amorphous ternary oxide containing indium and gallium in a mole ratio of 2 to 1, O atom (bonded to 1 In and 2 Ga; 3.87 Å from the defect) at interstitial H (charge +1; as a hydroxyl; nearest metals In at 2.4 Å, In at 2.4 Å, In at 3.0 Å, Ga at 3.1 Å and Ga at 3.1 Å) by r²SCAN (remark: such values missed their lab check; a learned potential made the glass) → ¹⁷O NMR quadrupolar coupling parameter C_Q 3.07 MHz, quadrupole asymmetry parameter η 0.89
amorphous ternary oxide containing indium and zinc in a mole ratio of 1 to 3, O atom (bonded to 2 In and 2 Zn; 3.85 Å from the defect) at interstitial H (charge +1; as a hydroxyl; nearest metals Zn at 2.2 Å, Zn at 2.5 Å, In at 2.7 Å, In at 2.8 Å and Zn at 2.8 Å) by HSE06 on r2SCAN geometries (remark: such values missed their lab check; a learned potential made the glass) → ¹⁷O NMR quadrupolar coupling parameter C_Q -2.22 MHz
amorphous ternary oxide containing indium and zinc in a mole ratio of 5 to 1, O atom (bonded to 2 In and 1 Zn; 3.18 Å from the defect) at an O vacancy (charge +2; the missing O was bonded to 3 In; nearest metals In at 2.3 Å, In at 2.5 Å, In at 3.2 Å, In at 3.6 Å and In at 3.7 Å) by HSE06 on r2SCAN geometries (remark: such values missed their lab check; a learned potential made the glass; includes a lasting rearrangement of the glass) → ¹⁷O NMR quadrupolar coupling parameter C_Q 3.80 MHz
amorphous ternary oxide containing indium and gallium in a mole ratio of 1 to 1, O atom (bonded to 1 In and 2 Ga; 3.43 Å from the defect) at an O vacancy with one H 4.3 Å away (charge -1; as H on metal; the missing O was bonded to 1 In and 2 Ga; the metals nearest to the vacant site are Ga at 1.6 Å, Ga at 1.7 Å, In at 1.8 Å, Ga at 2.7 Å and Ga at 4.2 Å) by r²SCAN (remark: such values missed their lab check; a learned potential made the glass; metals trap two of the electrons, and in HSE06 such forms are almost never as stable as charge +1) → ¹⁷O NMR quadrupolar coupling parameter C_Q 3.85 MHz, quadrupole asymmetry parameter η 0.76
amorphous phase of In-Ga-Zn-O with 1:4:1 cation stoichiometry, O atom (bonded to 2 Ga and 2 Zn at 1.87 to 2.39 Å), pristine structure from quench run 8 by r²SCAN (remark: such values missed their lab check; a learned potential made the glass) → ¹⁷O NMR quadrupolar coupling parameter C_Q 4.51 MHz, quadrupole asymmetry parameter η 0.56
amorphous Ga-Zn oxide (Ga:Zn = 2:1), O atom (bonded to 2 Ga and 1 Zn; 2.78 Å from the defect) at interstitial H (charge -1; as a hydroxyl; nearest metals Ga at 2.3 Å, Zn at 2.4 Å, Ga at 2.5 Å, Ga at 2.5 Å and Zn at 2.7 Å) by r²SCAN (remark: such values missed their lab check; a learned potential made the glass; metals trap two of the electrons; includes a lasting rearrangement of the glass) → ¹⁷O NMR quadrupolar coupling parameter C_Q 5.01 MHz, quadrupole asymmetry parameter η 0.53
amorphous ternary oxide containing indium and gallium in a mole ratio of 1 to 5, O atom (bonded to 1 In and 2 Ga at 1.79 to 2.12 Å), pristine structure from quench run 4 by HSE06 on r2SCAN geometries (remark: such values missed their lab check; a learned potential made the glass) → ¹⁷O NMR quadrupolar coupling parameter C_Q 5.47 MHz
amorphous phase of In-Ga-Zn-O with 2:3:1 cation stoichiometry, O atom (bonded to 2 In, 1 Ga and 1 Zn; 2.91 Å from the defect) at interstitial H (charge -1; as H on metal; nearest metals Ga at 1.9 Å, In at 1.9 Å, Ga at 3.0 Å, Ga at 3.2 Å and Ga at 3.3 Å) by r²SCAN (remark: such values missed their lab check; a learned potential made the glass; usually not the lowest form at this charge) → ¹⁷O NMR quadrupolar coupling parameter C_Q 5.90 MHz, quadrupole asymmetry parameter η 0.22